Relaxed structures from a DFT study of amorphous Ti72Si18C10; melt-quenched

They can include metastable forms, forms that only their symmetry keeps from distorting, and reference structures, such as a clean host or a free molecule. Many lattices were held, and may come from another functional. Learned potentials proposed many of the starting structures, and made any amorphous part.

A cell of the glass (14 C, 25 Si and 101 Ti atoms), relaxed in PBEsol with its volume free:
140
Lattice="12.7982 0 0 0 12.7982 0 0 0 12.7982" pbc="T T T"
Si 2.356 2.37 0.03
Ti 7.608 4.273 0.142
Si 5.678 10.158 0.109
Ti 3.451 4.623 0.156
C 3.805 6.648 0.236
Ti 3.676 8.645 0.307
Ti 1.669 6.819 0.373
Ti 11.366 11.545 0.416
Ti 8.406 10.286 0.598
Ti 9.744 7.746 0.768
Ti 8.895 0.112 1.091
Ti 0.204 1.131 1.067
Si 7.172 1.956 1.059
Ti 10.065 5.261 1.077
C 12.741 10.169 1.148
Ti 6.229 12.254 1.334
Ti 10.042 2.443 1.411
Ti 2.866 0.195 1.486
Ti 12.499 4.3 1.635
Si 12.183 7.043 1.555
Ti 5.534 4.151 1.797
Ti 3.75 10.652 1.939
C 9.874 11.288 1.878
Si 5.056 1.484 2.019
Ti 6.324 8.664 1.978
Si 2.091 5.002 2.18
Ti 7.75 6.108 2.348
Ti 1.385 9.069 2.264
Ti 4.032 6.815 2.387
Ti 11.076 9.59 2.384
Ti 2.957 2.67 2.46
Ti 0.556 11.574 2.528
Si 8.698 8.479 2.958
Ti 10.98 12.608 3.142
Ti 7.728 3.479 3.196
Si 11.899 2.288 3.264
Si 10.242 4.142 3.278
Si 5.924 10.794 3.395
Ti 8.505 10.979 3.447
Ti 10.571 6.667 3.56
Ti 1.14 6.758 3.58
Ti 1.269 0.953 3.772
Ti 6.956 0.546 3.919
Ti 4.273 12.727 3.935
Ti 9.524 1.789 4.132
Si 5.193 2.716 4.061
Ti 4.071 8.983 4.141
Ti 1.131 3.644 4.198
Ti 3.606 4.847 4.22
Ti 6.196 5.484 4.403
C 3.028 6.955 4.595
Ti 6.668 8.574 4.635
Ti 2.272 11.049 4.555
C 8.811 12.572 4.729
Ti 12.49 9.642 4.822
Si 8.359 6.668 5.099
Si 12.778 12.143 5.148
Ti 11.928 4.572 5.163
Ti 3.107 2.051 5.342
Ti 9.797 8.845 5.257
Si 12.212 7.121 5.464
Ti 9.153 4.25 5.599
C 2.503 3.951 5.73
Ti 10.417 11.616 5.712
Ti 2.064 8.463 5.823
Ti 11.866 1.628 5.865
Ti 5.873 11.169 5.876
Ti 6.725 3.235 5.985
Ti 1.84 5.837 6.059
Ti 4.532 6.666 6.091
Ti 8.553 1.034 6.421
Ti 8.181 10.989 6.392
Ti 5.298 0.987 6.64
Si 4.768 9 6.725
Ti 1.71 0.312 6.793
Ti 4.197 4.117 6.934
Ti 10.111 6.49 6.934
Ti 7.438 8.401 7.005
Si 1.193 10.564 6.976
Ti 1.121 3.235 7.13
Ti 3.636 11.304 7.055
Si 11.106 3.58 7.424
Ti 7.062 5.529 7.393
C 6.946 1.858 7.543
Ti 12.586 8.527 7.537
Ti 12.562 5.779 7.791
C 1.42 7.191 7.821
C 5.395 12.142 7.809
Ti 10.142 9.698 7.88
Ti 12.152 12.182 7.887
Si 3.313 1.941 8.076
Ti 8.424 3.168 8.137
Si 9.586 12.266 8.211
Ti 2.788 8.617 8.565
Ti 7.134 0.187 8.735
Ti 2.5 5.573 8.659
Ti 5.653 10.33 8.711
Ti 8.388 7.293 9.046
Ti 5.557 7.541 8.997
Ti 5.751 2.634 9.138
Ti 0.937 1.392 9.159
Si 5.02 5.124 9.195
Ti 8.063 10.18 9.242
Ti 10.062 4.923 9.314
Ti 10.515 1.802 9.448
Ti 1.873 11.36 9.373
Ti 10.991 7.523 9.544
Ti 4.394 0.075 9.562
Ti 12.726 4.028 9.571
Ti 12.427 9.932 9.784
Ti 0.76 7.096 9.911
C 8.999 3.231 10.114
Ti 7.482 4.789 10.218
Ti 3.078 3.215 10.337
C 6.149 0.994 10.423
Ti 4.203 9.997 10.728
Ti 12.384 12.587 10.74
Ti 9.613 11.955 10.809
Ti 3.586 6.699 10.914
Si 1.909 8.958 11.063
Ti 7.943 1.785 11.247
Ti 9.846 9.292 11.161
Si 1.527 5.021 11.273
Ti 6.914 8.769 11.284
C 8.194 10.475 11.302
C 11.358 10.724 11.302
Ti 6.631 11.861 11.272
Ti 2.142 0.465 11.352
Si 5.4 4.137 11.468
Ti 0.048 2.704 11.641
Ti 8.954 6.469 11.557
C 10.765 7.543 11.678
Ti 10.133 3.76 11.757
Ti 11.922 5.863 11.91
Si 10.641 1.146 12.064
Ti 4.985 1.689 12.144
Si 4.166 12.012 12.346
Ti 12.326 8.837 12.388
Ti 5.853 6.447 12.681
Ti 1.611 10.881 12.743

A cell of the glass (14 C, 25 Si and 101 Ti atoms), relaxed in PBEsol with its volume free:
140
Lattice="12.7734 0 0 0 12.7734 0 0 0 12.7734" pbc="T T T"
Si 3.987 1.369 -0.001
Ti 11.054 7.238 0.102
Ti 6.017 9.852 0.18
Ti 8.905 3.164 0.43
Ti 3.028 11.813 0.473
Ti 3.863 3.747 0.581
Ti 3.423 8.972 0.573
Ti 5.847 12.541 0.585
Si 5.424 7.173 0.667
Ti 1.475 2.341 0.761
Ti 0.074 9.701 1.02
C 7.832 9.827 1.1
Ti 10.795 1.298 1.246
C 7.472 4.419 1.154
Ti 8.524 6.25 1.189
Si 10.98 11.548 1.349
Ti 6.302 2.647 1.376
Ti 3.322 6.091 1.646
Ti 0.528 12.589 1.558
Si 8.069 0.7 1.658
Ti 0.547 5.701 1.712
Si 10.896 5.747 2.183
Si 1.776 7.986 2.235
Ti 9.614 9.483 2.151
Si 4.648 10.868 2.228
Ti 7.077 8.194 2.26
Ti 6.142 5.331 2.511
Ti 3.536 0.582 2.581
Ti 2.173 10.493 2.558
Ti 11.883 3.243 2.717
Ti 7.127 11.018 2.681
Ti 8.894 4.365 2.817
Ti 12.106 7.967 3.072
Si 1.164 1.66 3.222
C 7.807 6.331 3.242
Ti 4.217 8.252 3.342
Ti 4.315 3.094 3.425
Ti 1.787 4.138 3.437
Ti 9.472 12.229 3.403
Ti 9.256 2.023 3.506
Ti 12.01 10.728 3.539
Ti 6.456 0.801 3.672
Ti 9.538 7.22 3.929
Si 6.79 3.261 3.969
Si 4.137 5.582 4.035
C 4.483 1.187 4.338
Si 7.916 9.196 4.339
Ti 12.034 5.474 4.449
Ti 1.824 6.625 4.377
Ti 11.751 0.799 4.453
Ti 1.453 12.108 4.471
Ti 6.44 7.118 4.727
Ti 1.301 9.232 4.803
Si 3.568 10.32 4.772
C 10.864 11.827 4.919
Ti 8.095 5.147 5.134
Ti 2.676 1.548 5.343
Si 7.536 11.78 5.316
Ti 0.26 3.027 5.425
Ti 9.898 10.096 5.377
C 1.012 5.018 5.492
Ti 4.839 12.327 5.594
Ti 10.408 3.389 5.78
Ti 8.008 2.226 5.925
Ti 11.754 8.028 5.912
Ti 5.933 9.603 5.865
Ti 5.175 2.236 6.03
Ti 2.918 4.382 6.041
Ti 5.764 4.674 6.026
Si 4.158 6.836 6.058
Si 10.236 5.999 6.215
Ti 9.692 0.041 6.383
Ti 12.236 11.201 6.41
Ti 8.638 7.973 6.592
Si 0.635 0.65 6.663
Ti 2.337 11.49 6.811
C 3.341 2.536 7.01
Ti 1.759 6.731 7.077
Ti 3.585 9.014 7.307
Si 0.989 9.23 7.28
Ti 12.34 4.952 7.357
Ti 6.576 6.733 7.43
Ti 6.693 0.426 7.637
Ti 8.655 4.666 7.785
Ti 8.019 10.641 7.818
Ti 11.664 2.038 7.872
Ti 10.569 9.545 7.901
Ti 1.535 2.66 8.072
Si 6.669 3.052 8.052
Ti 3.828 0.892 8.231
Ti 9.004 1.826 8.342
Ti 5.046 11.21 8.346
Ti 4.211 3.724 8.408
Si 12.49 7.485 8.41
Si 5.975 8.904 8.561
Ti 10.191 6.748 8.734
Ti 4.193 6.633 8.767
Ti 10.674 12.374 8.974
C 12.7 3.861 9.105
Ti 1.041 0.148 9.237
Ti 12.733 10.566 9.22
Si 2.612 10.783 9.181
Ti 1.837 5.041 9.438
C 5.533 0.128 9.491
Ti 10.579 3.923 9.511
Ti 8.297 7.976 9.479
Ti 6.505 5.232 9.612
Ti 1.867 8.072 9.643
Ti 7.777 12.725 10.112
Ti 9.489 10.323 10.27
Ti 7.982 3.139 10.382
Ti 12.059 5.914 10.496
Ti 4.208 9.375 10.512
Ti 6.71 10.451 10.463
Ti 5.476 1.997 10.575
Ti 2.71 2.253 10.629
Ti 11.76 8.684 10.648
Ti 0.062 2.457 10.68
Si 4.123 4.379 10.822
C 10.138 7.327 10.855
Ti 4.104 12.25 10.859
C 9.732 12.273 10.861
Ti 6.27 7.66 10.996
Ti 10.056 1.534 11.19
Ti 9.018 5.638 11.232
C 9.777 3.67 11.389
C 2.607 8.529 11.51
Ti 1.513 10.354 11.507
Ti 3.732 6.75 11.576
Ti 11.709 11.965 11.598
Si 1.365 0.321 11.767
Ti 1.566 4.654 12.099
Si 7.504 1.34 12.172
Ti 6.248 4.914 12.337
Ti 8.514 8.521 12.296
Ti 1.075 7.472 12.356
C 12.626 5.775 12.495
Si 10.649 9.802 12.587
Ti 8.704 11.565 12.734
Ti 11.327 4.212 12.766

A cell of the glass (14 C, 25 Si and 101 Ti atoms), relaxed in PBEsol with its volume free:
140
Lattice="12.7859 0 0 0 12.7859 0 0 0 12.7859" pbc="T T T"
Ti 3.925 4.953 0.119
Ti 2.562 2.28 0.205
Ti 0.535 8.486 0.229
Ti 8.423 0.602 0.339
Ti 9.625 8.432 0.399
Ti 8.784 3.436 0.586
Ti 4.907 8.532 0.561
Ti 7.641 10.644 0.578
C 10.807 2.986 0.748
C 1.47 0.639 0.831
Ti 12.776 2.235 1.004
Ti 6.298 6.116 1.007
Ti 3.246 12.35 1.054
Ti 0.533 11.589 1.257
Ti 6.135 3.476 1.391
Si 11.597 9.752 1.525
Si 0.515 6.45 1.59
Ti 11.537 4.67 1.73
Si 10.665 12.127 1.716
Si 2.535 9.729 1.769
Ti 8.958 5.951 1.871
Ti 2.938 7.127 1.915
Ti 6.314 0.099 1.962
Ti 1.812 4.199 2.118
Ti 7.211 8.447 2.213
Ti 4.303 2.372 2.324
C 9.185 7.906 2.414
Si 7.811 2.19 2.642
Si 10.483 2.4 2.614
Si 4.306 5.063 2.61
Ti 11.167 7.386 2.638
Ti 2.013 1.273 2.835
Ti 4.945 10.254 2.832
Si 12.33 0.6 3.026
Ti 9.566 9.865 2.955
Ti 0.595 8.797 3.212
Si 7.344 10.904 3.255
Ti 8.913 0.102 3.395
Si 4.333 12.717 3.441
Ti 7.414 4.747 3.704
Ti 2.097 11.321 3.656
Ti 5.434 7.12 3.839
Ti 11.74 11.092 3.943
Ti 12.692 3.011 4.015
Ti 0.399 5.751 3.973
Ti 10.583 5.05 4.367
Ti 8.732 7.351 4.362
Ti 3.073 8.788 4.432
Ti 2.82 3.345 4.471
Ti 6.204 2.078 4.57
Ti 2.979 6.191 4.639
Si 5.127 4.616 4.789
Ti 9.052 2.853 4.904
Ti 6.618 9.276 5.051
Ti 0.737 0.173 5.207
Ti 10.868 0.853 5.198
Ti 6.254 12.089 5.239
Ti 11.189 8.65 5.349
C 12.354 4.55 5.428
C 10.227 6.744 5.636
Si 0.793 7.649 5.564
Ti 3.974 10.924 5.616
Ti 9.055 10.874 5.564
Ti 3.65 0.772 5.657
Si 8.28 0.62 5.835
Ti 0.943 10.103 5.751
Si 6.916 6.841 6.075
Ti 1.472 4.699 6.37
Ti 4.437 3.049 6.604
Ti 6.879 4.177 6.586
Ti 4.765 8.131 6.587
Si 11.614 11.183 6.561
Ti 1.645 2.146 6.675
Ti 11.693 3.068 6.707
Ti 9.164 5.261 6.772
Ti 11.837 6.039 6.829
Ti 4.297 5.673 7.152
Ti 9.303 7.809 7.3
Si 2.827 9.479 7.332
Ti 1.953 12.069 7.435
Si 12.477 0.693 7.53
Ti 6.521 1.613 7.527
Ti 10.038 0.104 7.646
Ti 9.07 2.554 7.707
Ti 1.924 7.094 7.769
Ti 6.919 9.274 7.909
Ti 7.561 11.929 7.949
Ti 12.275 8.676 8.003
Ti 9.88 10.271 8.208
Ti 3.999 0.989 8.385
Ti 4.752 10.999 8.432
Si 2.782 3.571 8.452
Ti 6.649 6.621 8.528
C 0.084 6.66 8.641
Si 10.729 4.192 8.718
C 10.33 8.41 9.039
Ti 5.429 4.056 9.062
Ti 0.446 4.625 9.236
C 4.765 6.147 9.177
Ti 1.5 1.293 9.334
Ti 12.1 11.61 9.312
Ti 3.898 8.153 9.392
Ti 1.827 10.348 9.441
C 6.708 10.729 9.387
Ti 8.328 4.706 9.471
Ti 11.031 6.535 9.575
Ti 11.496 1.771 9.694
Si 5.811 1.675 10.084
Ti 3.038 5.509 10.08
Ti 8.595 7.724 10.097
C 3.772 10.25 10.135
Ti 9.569 12.582 10.209
Ti 0.905 7.539 10.36
Ti 8.41 2.111 10.524
Ti 8.474 10.121 10.535
Ti 3.593 2.829 10.804
Ti 11.311 8.94 10.762
Ti 5.673 9.643 10.782
Ti 6.807 12.227 10.834
Ti 3.723 12.376 10.761
C 11.504 0.002 10.917
Ti 5.608 6.539 11.078
Si 0.587 2.863 11.228
C 8.569 3.965 11.403
Ti 10.807 3.973 11.512
Si 0.467 10.481 11.526
Ti 0.713 0.244 11.645
Ti 6.392 3.839 11.638
C 8.652 11.677 11.87
Ti 8.563 5.937 11.988
Si 2.992 7.219 11.965
Ti 2.949 9.849 11.996
Ti 1.137 5.207 12.233
Ti 10.807 11.152 12.181
Si 7.229 8.225 12.313
Ti 10.796 1.209 12.43
Ti 11.406 6.535 12.414
Ti 5.384 1.173 12.524
C 4.59 3.011 12.77
Si 5.208 11.242 12.766
